Q: What does GGA-PBE give for orthorhombic TiPdSi₂ [Pmn2₁]?
A: The lowest zone-center optical phonon frequency (negative if imaginary) is 81.63 cm-1.

Q: What does PET-OMat-S (machine-learned potential) give for tetragonal HfTi₂N₃ [I4/mmm]?
A: The lowest zone-center optical phonon frequency (negative if imaginary) is 152.7 cm-1.

Task: estimate the PBE+D3(BJ) result for orthorhombic WMoSe₂Te₂ [Pmn2₁].
Answer: lowest zone-center optical phonon frequency (negative if imaginary) 19.88 cm-1

Q: What does PET-OMAD-S (machine-learned potential) give for trigonal Ta₂Nb₂BC [P-3m1]?
A: The lowest zone-center optical phonon frequency (negative if imaginary) is 56.07 cm-1.

Q: What does GGA-PBEsol give for trigonal LiCrPBr [P3m1]?
A: The lowest zone-center optical phonon frequency (negative if imaginary) is 107.5 cm-1.

Task: estimate the GGA-PBE result for orthorhombic YSc₂N₃ [Immm] (remark: doubtful).
Answer: lowest zone-center optical phonon frequency (negative if imaginary) 109.4 cm-1

Task: estimate the GGA-PBEsol result for monoclinic Na₃Li₃Cl₄I₂ [P2/m].
Answer: lowest zone-center optical phonon frequency (negative if imaginary) 44.05 cm-1

Q: What does GGA-PBEsol give for InAlPSb [P3m1]?
A: The lowest zone-center optical phonon frequency (negative if imaginary) is 45.67 cm-1.

Q: What does GGA-PBE give for orthorhombic In₂GaSb₃ [Imm2]?
A: The lowest zone-center optical phonon frequency (negative if imaginary) is 37.05 cm-1.

Task: estimate the PET-OMAD-S (machine-learned potential) result for BiSb3Se2Te4 [Cm].
Answer: lowest zone-center optical phonon frequency (negative if imaginary) 37.25 cm-1

Task: estimate the PET-OMat-S (machine-learned potential) result for Mo2Co2NiSi4 [P3m1].
Answer: lowest zone-center optical phonon frequency (negative if imaginary) 63.37 cm-1

Q: What does GGA-PBE give for monoclinic TaNbP₄ [Cm]?
A: The lowest zone-center optical phonon frequency (negative if imaginary) is 156.8 cm-1.